crystal & symmetry & case & method & remark & result \\
\hline
clean (001)-oriented monoclinic HfO2 surface & - & O atom (bonded to Ru) of intact adsorbed RuO4, adsorption density 0.95 nm⁻² & r2SCAN ΔSCF on r2SCAN+rVV10 geometries & its lab check passed, but had no case like this; the surface is metastable, as it has a lower form; a bond of the surface opens; less sure, as electrons probably drifted into a level that the hole pulls down & O 1s binding energy (referenced to the vacuum level of the adsorbate-free surface, calibrated to one measured line) 537.80 eV; O 1s CLS relative to the substrate component 1.75 eV; screening component of the substrate-referenced oxygen 1s binding-energy shift -0.95 eV \\
an Al dangling bond (backed by three N) with added NH2 near the interface of Si3N4 on the polar faces of Al0.25Ga0.75N & - & 0.7 Å into the Al0.25Ga0.75N from interface 1, the metal face, (0001), of Al0.25Ga0.75N against Si3N4 & HISS & one site in one model; the site was built around H, so may be tight; a lower structure may be missing; its depth differs with its charge; not checked against measurements & binding energy of NH2 at the defect relative to a free NH2 radical (positive if bound), same charge 0 before and after 3.74 eV; energy released on binding a free NH2 radical, EF at the VBM of Al0.25Ga0.75N 0.04 eV; E_bind (gas-phase NH2 radical reference, >0 = bound), EF at midgap of Al0.25Ga0.75N 2.34 eV; binding energy of NH2 (positive for bound) referenced to the free NH2 radical, EF at the conduction-band minimum of Al0.25Ga0.75N 3.74 eV \\
α-Al2O3 & R-3c & (C_Al–Zn_Al) defect complex, charge -1, spin 1/2, about C1 symmetry, nucleus: O with 1 C at 1.36 Å, 1 Zn at 2.02 Å and 2 Al at 2.06 to 2.15 Å, 1.36 Å from the atom with the most spin & PBEsol on HSE06 geometries & - & ¹⁷O isotropic hyperfine coupling constant -11.9 MHz; ¹⁷O dipolar hyperfine coupling T (A∥ = a_iso + 2T) -14.2 MHz; electric quadrupole interaction constant eQV_zz/h of O-17 -8.51 MHz; spin-up minus spin-down electron count in the atom's Voronoi cell 0.079 electrons \\
beta-Si3N4 & - & (O_N–H_i) defect complex, 3-fold Si-coordinated N site, mean distance 1.73 Å, total magnetic moment 1 μB for q = -1 and 0 μB for q = -2, metastable configuration for q = -2 & r2SCAN + one-dimensional multiphonon theory with HSE06 coupling & one charge is never the lowest (negative U); the pair isn't bound at some charges; such values missed their lab check badly, and real capture can be far faster & σn (direct multiphonon, 300 K, q = -1) 4.2e-23 cm² \\
Cu2Al3 & P-3m1 & (O_i–Va_Al) defect complex, empty 1a site of the Al sublattice & RPBE & not checked against measurements; a lower pair with a displaced host atom isn't counted; only metastable, as the same atoms are lower as a pair & formation energy above that of the most favorable O site, at the Cu-rich extreme where the formation energy of a native defect falls to zero 1.07 eV; formation energy above that of the most favorable O site, at the Al-rich extreme where the formation energy of a native defect falls to zero 1.57 eV; formation energy above that of the most favorable O site, for chemical potentials at the middle of their allowed range 1.30 eV \\
In-Ga-Zn oxide (amorphous, 2:1:1 metal atomic ratio) & - & In atom (bonded to 5 O; 2.64 Å from the defect) at an O vacancy with one H 3.7 Å away (charge -1; as H on metal; the missing O was bonded to 1 In, 1 Ga and 1 Zn; the metals nearest to the vacant site are In at 2.2 Å, In at 2.6 Å, Ga at 3.3 Å, Zn at 3.6 Å and Ga at 3.8 Å) & r2SCAN meta-GGA & not checked against measurements; a learned potential made the glass; it may ionize in a larger cell; metals trap two of the electrons, and in HSE06 such forms are almost never as stable as charge +1; includes a lasting rearrangement of the glass; without the cell's charged background, about 0.2 eV higher per unit of positive charge; with the core hole its sign may differ & initial-state In 1s core-level binding energy shift relative to the In average in the defect-free film 0.06 eV; defect-induced initial-state shift in the In 1s binding energy of the same atom 0.27 eV \\
aqueous reaction Si(CH3)2(OSiH3)(CH=CH2) + H3PO4 → Si(CH3)2(CH=CH2)(OP(O)(OH)2) + SiH3(OH) & - & undissociated species, c = 1 mol/L, pure H2O as implicit solvent only & ωB97M-V/C-PCM//B3LYP-D4 & checked against only a few measurements & reaction Gibbs energy ΔrG at 25 °C 5.0 kJ/mol \\
(2×2)-O/Ru(0001) (0.25 ML, hcp hollow) & - & surface Ru atom (bonded to 9 Ru, and to P of the adsorbate; 1.1 Å below the adsorbate-free surface's top heavy atom) beside intact adsorbed PCl3, adsorption density 0.99 nm⁻² & PBEsol ΔSCF on r2SCAN+rVV10 geometries & its lab check passed, but had no case like this; at best metastable, as a reacted form is lower & Ru 3d5/2 core-level binding energy relative to EF (calibrated against one experimental peak) 279.62 eV; Ru 3d5/2 CLS relative to the substrate component -0.38 eV \\
pristine cobalt (0001) substrate & - & surface Co atom (bonded to 9 Co, and to Ti of the adsorbate; 0.2 Å below the adsorbate-free surface's top heavy atom) beside intact adsorbed TiCl4, adsorption density 1.19 nm⁻² & RPBE ΔSCF on r2SCAN+rVV10 geometries & its lab check passed, but had no case like this; its calibration, in a metal, may not carry over; about the mean of a spin-split line & Co 2p3/2 core-level binding energy relative to EF (calibrated against one experimental peak) 778.46 eV \\
amorphous-phase Sc2O3 & - & one Kr atom, lowest-energy interstitial site of one cell, centre 0.98 Å from the nearest pristine host atom, shortest contact with the host Kr···O 2.66 Å, static configuration & r2SCAN+rVV10 & a learned potential made the glass; bonds of the glass change & rigid-host harmonic ω_max of the guest 170 cm^-1; harmonic vibrational frequency of the guest's 2nd highest mode with the glass atoms frozen 140 cm^-1; 3rd highest harmonic frequency of the guest (host atoms fixed) 110 cm^-1 \\
initially bare W(110), after adsorbing 3.5 Br per nm² & - & reaction 1/2 Br2(g) → Br(surface), 0.85 nm² cell & rev-vdW-DF2//r2SCAN+rVV10 & r2SCAN+rVV10 missed its lab check & cumulative average reaction energy up to this coverage, starting from zero -2.64 eV; mean energy change of the reaction on going from 1.2 nm⁻² to this coverage -2.64 eV \\
C on N's site near the interface of Si3N4 on the polar faces of GaN & - & 3.9 Å into the GaN from interface 1, the Ga face, (0001), of GaN against Si3N4 & HISS & one site in one model; the same calculation in HSE06 missed its lab check & defect transition level (0/-1) above EV of GaN 1.26 eV \\
a-InGaZnO4 (low density, 5.24 g/cc) & - & In atom (with a share of the trapped electrons; neighbours O at 2.11, 2.21, 2.27 and 2.59 Å; H at 2.08 Å; nearest metal In at 2.84 Å; 1.55 Å from the defect) at an O vacancy holding one H (charge -1; as H on metal; the missing O was bonded to 2 In and 1 Zn; nearest metals In at 1.5 Å, In at 1.8 Å, Zn at 2.1 Å, Ga at 3.3 Å and Zn at 3.5 Å) & LAK ΔSCF on r2SCAN geometries & not checked against measurements; a learned potential made the glass; it may ionize in a larger cell; metals trap two of the electrons, and in HSE06 such forms are almost never as stable as charge +1; without the cell's charged background, about 0.2 eV higher per unit of positive charge & ΔBE(In 3d) relative to the In mean in the defect-free film -0.26 eV \\
CH3CH2I adsorbed on C6H6-precovered Mo(110) with 1.7 C6H6 per nm² & - & in-plane cell area 1.75 nm² & rev-vdW-DF2 & this method missed its lab check on clean surfaces & adsorption energy (negative values indicate binding) -1.30 eV \\
In-Ga-Zn oxide (amorphous, 2:3:1 metal atomic ratio) & - & In atom (bonded to 5 O at 2.06 to 2.22 Å), melt-quench model no. 4, without defects & HSE06 on r2SCAN geometries & such values missed their lab check, which had only other elements; a learned potential made the glass; the sign means little, as η is near 1 & QCC C_Q for In-115 144 MHz \\
amorphous In-Ga-Zn oxide (In:Ga:Zn = 5:1:6) & - & O atom (bonded to 2 In and 2 Zn; 3.12 Å from the defect) at an O vacancy holding one H (charge -1; as H on metal; the missing O was bonded to 4 Zn; nearest metals Zn at 1.8 Å, Zn at 1.9 Å, Zn at 2.1 Å, Zn at 2.1 Å and Ga at 3.5 Å) & LAK on r2SCAN geometries & such values missed their lab check; a learned potential made the glass; it may ionize in a larger cell; metals trap two of the electrons, and in HSE06 such forms are almost never as stable as charge +1 & oxygen-17 quadrupolar coupling C_Q -1.64 MHz \\
gas-phase formation of HfH2Cl2 and SiH3Cl from HfHCl3 and SiH4 via ligand exchange & - & - & ωB97X-D3(BJ) & - & Hf-H bond length in the first product (bond formed by the reaction) 1.84 Å; MBO of the newly formed Hf–H bond in product 1 0.97; Hirshfeld atomic charge of hafnium in product 1 0.69 e; newly formed Si–Cl bond distance in product 2 2.05 Å; Mayer bond order of the new Si-Cl bond in the second product 1.13; partial atomic charge of silicon in the second product (Hirshfeld method) 0.34 e \\
Al2O3-covered GaN(0001) & - & O atom (bonded to 1 H at 0.98 Å and 2 Al at 1.85 to 1.89 Å; bonded to the added H; 5.1 Å into the amorphous Al2O3 from the interface at the N face (000-1) of GaN) at interstitial H (charge +1; 5.3 Å into the amorphous Al2O3 from the interface at the N face (000-1) of GaN) in a stack & PBEsol ΔSCF on HSE06 geometries & atoms' shifts narrowly missed their lab check; one small model of the interface; the glass has partly ordered; includes a wider rearrangement of the stack & core-level shift (CLS) of O 1s from its mean binding energy inside the pristine (defect-free) amorphous Al2O3 1.39 eV; O 1s ΔBE (initial-state part, ref. mean BE inside a-Al2O3 without the defect) 1.23 eV; ΔBE(O 1s), final-state component, w.r.t. avg. BE inside defect-free a-Al2O3 0.16 eV \\
YAl3N4 & Cm & Pt_Al, ordered alloy, lattice site 2a, coordination shell N ×4 at avg. 1.95 Å, best-case growth for forming this defect, Δμ(Pt) = -0.45 eV, Δμ(Al) = -2.23 eV w.r.t. the pure elements & r2SCAN with HSE06 band edges & the host itself is unstable; the chemical potentials are unsure; not checked against measurements & formation energy E_f of the defect with charge +2 for a Fermi level at the top of the valence band 2.09 eV; formation energy E_f of the defect with charge +1 for a Fermi level at the top of the valence band 3.01 eV; formation energy E_f of the defect with charge 0 for a Fermi level at the top of the valence band 4.26 eV; formation energy E_f of the defect with charge -1 for a Fermi level at the top of the valence band 6.22 eV; formation energy E_f of the defect with charge -2 for a Fermi level at the top of the valence band 8.84 eV; formation energy E_f of the defect with charge -3 for a Fermi level at the top of the valence band 11.62 eV \\
amorphous In-Ga oxide (In:Ga = 1:2) & - & Ga atom (neighbours O at 1.86, 1.91 and 1.96 Å; nearest metal In at 3.08 Å; 1.82 Å from the defect) with the most spin in its sphere at an O vacancy with one H 3.7 Å away (charge 0; as H on metal; the missing O was bonded to 3 Ga; the metals nearest to the vacant site are Ga at 1.8 Å, Ga at 1.9 Å, In at 2.7 Å, Ga at 2.9 Å and Ga at 3.8 Å) & LAK on r2SCAN geometries & not checked against measurements; a learned potential made the glass; the isotropic part lacks core polarization; this form is never the stable one in HSE06 & isotropic average Tr(A)/3 of the ⁶⁹Ga hyperfine tensor 2719 MHz; smallest-magnitude principal value of the ⁶⁹Ga hyperfine tensor 2650 MHz; gallium-69 principal hyperfine parameter A of intermediate magnitude 2651 MHz; largest-magnitude principal component of the gallium-69 hyperfine interaction 2855 MHz \\
Si(100)-(2×1), with one H on each dimer atom & - & reaction Si-H* + Ge2H6 → Si-GeH3* + GeH4 (ligand exchange on a hydrogen-ended surface; GeH3 = germyl), 1.18 nm² cell & HSE06-D3(BJ)//r2SCAN+rVV10 with a ωB97M-V cluster correction & not checked against measurements & Ea (from the adsorbed state) 2.76 eV; ETS relative to the separated reactants 2.25 eV; reverse activation energy relative to the adsorbed products 1.34 eV; overall barrier for reaction and desorption, taken as the largest uphill energy difference from any earlier to any later state 2.76 eV \\
amorphous Ga-Zn oxide (Ga:Zn = 1:1) & - & O atom (neighbours Ga at 1.93 Å (which has 4 O), Zn at 1.99 Å (4 O), Ga at 2.06 Å (3 O), Ga at 2.19 Å (5 O); 3.43 Å from the defect) at an O vacancy holding one H (charge 0; as H on metal; the missing O was bonded to 2 Ga and 1 Zn; nearest metals Ga at 1.8 Å, Ga at 1.8 Å, Ga at 3.5 Å, Zn at 3.6 Å and Zn at 3.6 Å) & HSE06 on r2SCAN geometries & a learned potential made the glass; this form is never the stable one in HSE06 & site-projected s spin magnetisation (PAW sphere) 0.013 electrons; α minus β p-electron population in the atom's PAW sphere 0.071 electrons \\
near-interface oxygen vacancy in a-HfO2/a-SiO2, structural model 2 & - & 2.6 Å into the amorphous HfO2 from interface 1, total charge 0, reaction: the O vacancy + H2 → 2 H on its cations & r2SCAN + harmonic transition-state theory & one path at one site in one model; the products have a lower arrangement; only H's modes are counted; no tunnelling; not checked against measurements & kH/kD for the reverse reaction at 125 °C 1.0; kH/kD for the reverse reaction at 400 °C 1.0 \\
antiparallel bilayer of GaSe-type InS with its upper layer shifted 1/6 of the cell's long diagonal from AbbA AccA stacking & - & sites lettered from the bottom, anions in capitals, AbbA BaaB is at 1/3 & r2SCAN+rVV10 & not checked against measurements & ΔE w.r.t. AbbA BaaB stacking 54.99 meV per unit cell; van der Waals gap (distance between facing atomic planes) 3.435 Å \\